DFT results

crystal  system  method  remark  result
clean (111) surface of copper  reaction [C6H6N]* + HfCp2Me2 → Me* + [C6H6N]Hf(C5H5)2Me (HfCp2Me2 = bis(cyclopentadienyl)dimethylhafnium) at a full inhibitor layer of aniline (bound by aniline → C6H6N* + ½ H2; 5.4 per nm²), less one molecule per cell,, cell footprint 1.48 nm², gas pressure set to 10 Pa  transition-state theory on optB88-vdW//r²SCAN+rVV10  not checked against measurements; a surface atom is drawn up, over an unknown barrier; with estimated vibrations  Arrhenius-form activation energy for release of the gaseous product from the surface at 250 °C 1.36 eV; log10 k_des (k_des in s⁻¹) for the gaseous product at 250 °C 5.8
OH-terminated amorphous HfO₂ (6.7 OH nm⁻²)  tricarbonyl(trimethylenemethane)ruthenium adsorbed on a full inhibitor layer of ethanol (bound by EtOH + OH* → C2H5O* + H2O; 5.9 per nm²), surface cell area 1.19 nm²  HSE06-D3(BJ)//r²SCAN+rVV10  not checked against measurements; one patch of a glass that a learned potential made  molecular E_ads, negative for exothermic adsorption -0.63 eV
methylated amorphous SiO2 (a model of SiOCH), with 2.8 Si-CH3 and 1.4 OH per nm², carrying the product of O-H* + CoCp2 → O-Co(C5H5)* + CpH  reaction Co(C5H5)* + H2 → CoH* + CpH, surface cell area 1.45 nm²  ωB97M-V//r²SCAN+rVV10  not checked against measurements; a spin crossing wasn't calculated; one patch of a glass that a learned potential made; the precursor's own reaction is doubtful; the slab may have a lower form  activation barrier from the adsorbed state 0.99 eV; transition-state energy relative to the separated reactants 1.20 eV
clean (100) surface of TiN  reaction RuO4 → RuO3* + O* at a full inhibitor layer of (dimethylamino)dimethyl(octyl)silane (bound by SiMe2(nOct)(NMe2) → SiC12H28N* + ½ H2; 1.1 per nm²), cell footprint 1.78 nm², gas pressure set to 10 Pa  transition-state theory on r²SCAN+rVV10  not checked against measurements; from a constrained structure, not a true saddle; other bonds change too; with estimated vibrations  log10 of the reverse rate constant in s⁻¹ at 250 °C 11.2; log10 of the fraction of impinging molecules that react at 250 °C 0.0
clean (0001) surface of ruthenium  reaction RuO4 → RuO3* + O* at a full inhibitor layer of 1-octanethiol (bound by OctSH → C8H17S* + ½ H2; 5.7 per nm²), surface cell area 1.57 nm²  optB88-vdW//r²SCAN+rVV10  not checked against measurements; from a constrained structure, not a true saddle; the inhibitors move aside, over an unknown barrier; the top may be a constrained point on the way into the layer  transition-state energy relative to the separated reactants 0.13 eV; shift of the transition-state energy by the inhibitor, inhibited less uninhibited surface, each at its best site 4.69 eV
clean (110) surface of tungsten  W(CO)6 adsorbed on a full inhibitor layer of (dimethylamino)trimethylsilane (bound by SiMe3(NMe2) → SiC5H14N* + ½ H2; 2.0 per nm²), surface cell area 1.48 nm²  r²SCAN+rVV10  not checked against measurements  molecular E_ads, negative for exothermic adsorption -0.48 eV